Computed values

At the r2SCAN level, Ta₅Zr (Cmmm, No. 65) shows a resistivity times mean free path along worst axis of 7.32 ×10⁻¹⁶ Ω m².
At the r2SCAN level, Sn₂Mg₃La₂ (C2/m, No. 12) shows a resistivity times mean free path along worst axis of 33.9 ×10⁻¹⁶ Ω m².
According to r2SCAN, AuIr₂Mg₄ (I4/mmm, No. 139) has a resistivity times mean free path along worst axis of 69.9 ×10⁻¹⁶ Ω m².
At the r²SCAN+rVV10 level, Y6Te3Se2 (R-3m) shows a resistivity times mean free path along worst axis of 84.8 ×10⁻¹⁶ Ω m² and a spin polarisation of current of 23 %.
At the r2SCAN level, Sc₆CN₂ (C2/m, No. 12) shows a resistivity times mean free path along worst axis of 72.8 ×10⁻¹⁶ Ω m².
At the r2SCAN level, Ru₂PuSiC (Cmcm, No. 63) shows a resistivity times mean free path along worst axis of 25.4 ×10⁻¹⁶ Ω m².
According to r2SCAN, AuPd₄Sc (Cmmm, No. 65) has a resistivity times mean free path along worst axis of 22.1 ×10⁻¹⁶ Ω m².
According to r2SCAN, Ni₃Fe₄ (P6/mmm, No. 191) has a resistivity times mean free path along worst axis of 11.8 ×10⁻¹⁶ Ω m² and a spin polarisation of current of 68 %.
At the r2SCAN level, In₄Au₆Ba (P6̄, No. 174) shows a resistivity times mean free path along worst axis of 17.4 ×10⁻¹⁶ Ω m².
According to r²SCAN+rVV10, UAuHgTe₃ (Cmcm, No. 63) has a resistivity times mean free path along worst axis of 146 ×10⁻¹⁶ Ω m² and a spin polarisation of current of -2 %.
At the r2SCAN level, Nb₄C₂SbAs (P6̄m2, No. 187) shows a resistivity times mean free path along worst axis of 13.7 ×10⁻¹⁶ Ω m².
According to r2SCAN, Ga₂Au₇Ag₂ (Immm, No. 71) has a resistivity times mean free path along worst axis of 16.9 ×10⁻¹⁶ Ω m².